monoclinic hafnium(IV) oxide [#14], Rh at an interstitial site, N↑ − N↓ equivalent to 0 μB at q = +3 and 1 μB at q = +2; hybrid DFT (HSE06) (remark: a lower electronic state was found; such energies were too low in their lab check); vertical transition energy for radiative electron capture, initial charge state +3 2.15 eV